DFT results

crystal & system & method & remark & result \\
\hline
amorphous Al$_2$O$_3$ surface with an OH density of 7.2 nm⁻² & reaction [C2F3O2]* + MoO2Cl2 → Cl* + [C2F3O2]MoO2Cl* at a full inhibitor layer of CF3COOH (bound by CF3COOH + OH* → C2O2F3* + H2O; 3.6 per nm²), surface cell area 1.11 nm² & r²SCAN+rVV10 & one patch of a glass that a learned potential made; the slab has a lower form & Bader partial charge on the reacting Al atom in the transition-state structure 2.58 e; Bader partial charge on the reacting O atom in the transition-state structure -1.27 e; Bader partial charge on the reacting Mo atom in the transition-state structure 2.52 e; Bader partial charge on the reacting Cl atom in the transition-state structure -0.69 e \\
H-terminated AlN(0001) apart from the reaction site & reaction NH2* + H* → NH* + H2(g) (elimination from an adsorbed fragment; the group's H leaves with the other site's H) at two neighbouring top atoms (Al-NH2 and Al-H), θ_H = 0.75 ML, cell area 1.00 nm² & r²SCAN+rVV10 & the surface rearranged as it relaxed & q$_{Bader}$ of the reacting Al atom at the TS 2.50 e; q$_{Bader}$ of the reacting N atom at the TS -1.87 e \\